Simulation summary

compound; case; functional; remark; shortest Si–Co bond length [Å]; largest bonded Si–Co distance [Å]; shortest Si–Si bond [Å]; maximum Si–Si bond length [Å]; Si–Cl(ads) bond length [Å]; Si–Mo(ads) bond length [Å]
clean CoSi2(111) with the surface stacking sequence Si/Co/Si; "surface Si atom (bonded to 3 Co and 3 Si, and to Cl and Mo of the adsorbate; 0.2 Å below the adsorbate-free surface's top heavy atom) beside intact adsorbed MoCl5, surface coverage 0.91 nm⁻²"; r2SCAN+rVV10; at best metastable, as a reacted form is lower; 2.16; 2.24; 2.49; 2.54; 2.41; 2.62